Simulation summary

PBE predicts that the (100) surface of LaSi2NbO8 [I-4m2] (6.9 Å film) (remark: doubtful: it includes the strain energy of another functional's geometry) has a surface energy γ of 0.35 J/m^2.
PET-OMat-S (machine-learned potential) gives the Hg2AsI(11-20) surface [R3m] (6.7 Å thick) a surface energy γ of 0.03 J/m^2.
PBE gives the (100) surface of Cd4ZnTe5 [Imm2] (6.9 Å film) a surface energy γ of 0.23 J/m^2.
r2SCAN+D3(BJ) predicts that the LiAlSi(001) surface [P4/nmm] (19.9 Å thick) (remark: doubtful: it includes the strain energy of another functional's geometry) has a surface energy γ of 0.58 J/m^2.
PBE gives the (010) surface of GeSiO4 [P21/c] (4.4 Å film) a surface energy γ of 0.77 J/m^2.
PET-MAD-S 1.6 (machine-learned potential) gives the InN(11-20) surface (5.3 Å thick) a surface energy γ of 1.53 J/m^2.
PBEsol gives the ScInF6(10-10) surface [R-3] (4.9 Å thick) (remark: doubtful: the cells may differ in a second way, such as a distortion that only some of them made, so their differences needn't come from the stated change) a surface energy γ of 0.47 J/m^2.
SevenNet-l3i5 (machine-learned potential) gives the rocksalt NaF(001) surface (4.7 Å thick) a surface energy γ of 0.29 J/m^2.
LDA gives the ordered SnS0.2Se0.8(11-20) surface [R-3m] (8.4 Å thick) (remark: doubtful: it includes the strain energy of another functional's geometry) a surface energy γ of 0.45 J/m^2.
PBEsol predicts that the La2CdSnO6(001) surface [P2_1/c] (12.0 Å thick) has a surface energy γ of 0.88 J/m^2.
LDA predicts that the (11-20) surface of Ge3C [P3m1] (3.6 Å film) has a surface energy γ of 0.58 J/m^2.
r²SCAN gives the ordered Mg0.5Zn0.5O(100) surface [Cmmm] (3.9 Å thick) a surface energy γ of 3.22 J/m^2.
PBE gives the L10 NiFe(101) surface [P4/mmm] (16.5 Å thick) a surface energy γ of 2.14 J/m^2.
PET-OMAD-S (machine-learned potential) predicts that the (110) surface of PdPtS2 [Pmm2] (9.0 Å film) has a surface energy γ of 0.88 J/m^2.
PBEsol predicts that the (110) surface of sinoite (Si2N2O) (18.8 Å thick) has a surface energy γ of 1.93 J/m^2.
r²SCAN gives the ordered In0.5Ga0.5P(11-20) surface [P3m1] (4.0 Å thick) a surface energy γ of 0.56 J/m^2.
Experimentally, SiO2 (phase not stated) has a mean surface energy of 0.3 J/m². LAK predicts that the α-cristobalite SiO2(100) surface [P4_12_12] (10.2 Å thick) (remark: doubtful: it includes the strain energy of another functional's geometry) has a surface energy γ of 2.18 J/m^2.
SevenNet-l3i5 (machine-learned potential) gives the ordered PtGe0.5Si0.5(100) surface [Pmn2_1] (7.3 Å thick) a surface energy γ of 1.08 J/m^2.
optB86b-vdW predicts that the rhombohedral Sb(10-11) surface [R-3m] (7.2 Å thick) (remark: doubtful: it includes the strain energy of another functional's geometry) has a surface energy γ of 0.46 J/m^2.
PBE gives the B2Te5(100) surface [I4/m] (12.0 Å thick) a surface energy γ of 0.17 J/m^2.
PBE predicts that the SbVTe4(100) surface [Pmn2_1] (3.6 Å thick) (remark: doubtful: it includes the strain energy of another functional's geometry) has a surface energy γ of 0.06 J/m^2.
vdW-DF-cx predicts that the (001) surface of IrTe2 [Pa-3] (9.8 Å film) (remark: doubtful: it includes the strain energy of another functional's geometry) has a surface energy γ of 0.82 J/m^2.
PBEsol gives the MgNb2O6(100) surface [P-42_1m] (9.5 Å thick) (remark: doubtful: it includes the strain energy of another functional's geometry) a surface energy γ of 1.06 J/m^2.
PBE+D3 predicts that the ilmenite MgSnO3(11-20) surface (7.9 Å thick) (remark: doubtful: it includes the strain energy of another functional's geometry) has a surface energy γ of 1.91 J/m^2.
LDA gives the (010) surface of K2Au2GeSe4 [Fddd] (10.5 Å film) (remark: doubtful: it includes the strain energy of another functional's geometry) a surface energy γ of 0.27 J/m^2.
PBEsol gives the TiMoN2(10-10) surface [P-3m1] (7.4 Å thick) a surface energy γ of 2.30 J/m^2.
r²SCAN predicts that the RuIr(110) surface [P4/mmm] (7.6 Å thick) (remark: doubtful: it includes the strain energy of another functional's geometry) has a surface energy γ of 3.27 J/m^2.
PET-MAD-S 1.6 (machine-learned potential) gives the PbCd2S3(100) surface [Imm2] (4.2 Å thick) a surface energy γ of 0.28 J/m^2.
PET-OMat-S (machine-learned potential) predicts that the (0001) surface of Ti3N2 [R-3c] (9.5 Å film) has a surface energy γ of 2.61 J/m^2.
PET-OMat-S (machine-learned potential) gives the Nb2WCrN2(110) surface [P4mm] (6.5 Å thick) a surface energy γ of 1.84 J/m^2.
rev-vdW-DF2 predicts that the ZrPtSi(110) surface [F-43m] (4.3 Å thick) (remark: doubtful: it includes the strain energy of another functional's geometry) has a surface energy γ of 2.14 J/m^2.
SCAN gives the ordered CdSe0.5Te0.5(11-20) surface [P3m1] (8.9 Å thick) (remark: doubtful: it includes the strain energy of another functional's geometry) a surface energy γ of 0.24 J/m^2.